Calculated properties

- an O dangling bond (backed by two Al) near the interface of amorphous Al2O3 on monolayer MoS2, 1.2 Å into the amorphous Al2O3 from interface 1: HISS (remark: one site in one model; shallow levels aren't counted; the defect moves or rebonds away from this site; includes a wider rearrangement of the stack; its depth differs with its charge) equilibrium charge state at E_F = E_VBM of monolayer MoS₂ 1 e, stable charge state with the Fermi level at the conduction band minimum of monolayer MoS₂ -1 e
- Cl on S's site with added H near the interface of amorphous HfO2 on monolayer MoS2, within 1L MoS₂, 1.3 Å away from interface no. 1: HISS (remark: one site in one model; shallow levels aren't counted) equilibrium charge state at E_F = E_VBM of monolayer MoS₂ 2 e, stable charge state with the Fermi level at the conduction band minimum of monolayer MoS₂ 0.00 e